Calculated properties

crystal  symmetry  system  method  result
orthorhombic YRe₂GeC  Cmcm  -  rev-vdW-DF2  volume 16.1 Å³/atom
Ge3Si2C3  P3m1  (11-20) surface, 8.2 Å film  PBE  mean distance to the nearest neighbour 1.931 Å; distance between the film's outermost nuclei 8.709 Å; shortest distance between two atoms 1.357 Å
trigonal In₂AlN₂P  P3m1  As_P (next to 3 Al and 1 In), 1/6 substitution  PBEsol  lattice constant a 3.606 Å; lattice constant c 17.93 Å; mean distance from the doped site to its 4 nearest neighbours 2.418 Å; change in volume per atom 0.679 %
W2Mo5  -  (001) film, about 10 Å thick ({411} on the underlying cubic axes), with Nb for the outermost Mo  optB88-vdW  work function 3.73 eV